| Formula | Symmetry | Functional | Computed band gap E_g [eV] |
|---|---|---|---|
| orthorhombic AgNO₃ | - | hybrid DFT (HSE06) | 3.8 |
| rhombohedral CuZrNS | R3̄m | hybrid DFT (HSE06) | 1.4 |